DFT results

[DD-PBE0 on HSE06 geometries] zinc-blende GaAs, S–vacancy defect pair (S_{As}–V_{Ga}), charge 0, spin 1, about Cs symmetry, nucleus: As with 4 Ga at 2.45 to 2.48 Å, 4.09 Å from the atom with the most spin, mean of 2 alike (remark: the ground state is unsure; the isotropic part lacks core polarization): isotropic part of the ⁷⁵As hyperfine interaction = 6.07 MHz, ⁷⁵As anisotropic hyperfine constant b (A∥ = a + 2b) = 8.94 MHz